Computed values

low-density a-InGaZnO₄ model with ρ = 5.53 g·cm⁻³, Zn atom (with a share of the trapped electrons; neighbours O at 1.91 and 2.03 Å; nearest metal Ga at 2.50 Å; 1.75 Å from the defect) at an O vacancy (charge 0; the missing O was bonded to 1 Ga and 3 Zn; nearest metals Zn at 1.7 Å, Ga at 1.8 Å, Zn at 2.2 Å, Zn at 3.3 Å and Zn at 3.5 Å) by r2SCAN meta-GGA (remark: a learned potential made the glass) → gain ΔNs in sphere-integrated s-state occupation, referenced to the same atom in the defect-free system 0.14